Computed values

compound & symmetry & theory & colour CIELAB (L*) & colour CIELAB (a*) & colour CIELAB (b*) & colour CIELAB (C*) \\
\hline
SnAu₂Mg₈ & Cm & r²SCAN & 88 & -1 & 1 & 1 \\
KHPo & Pm & r2SCAN+rVV10 & 68 & -6 & 16 & 17 \\